{"formula": "amorphous-phase InGaZnO₄", "case": "O atom (bonded to 1 In, 1 Ga and 1 Zn; 3.51 Å from the defect) at an O vacancy (charge +2; the missing O was bonded to 1 Ga and 2 Zn; nearest metals Zn at 2.3 Å, Zn at 3.0 Å, Ga at 3.4 Å, Zn at 3.5 Å and Ga at 3.6 Å)", "xc": "r2SCAN", "remark": "such values missed their lab check; a learned potential made the glass; includes a lasting rearrangement of the glass", "¹⁷O quadrupolar coupling constant C_Q [MHz]": 4.87, "asymmetry parameter of the nuclear quadrupole interaction": 0.33}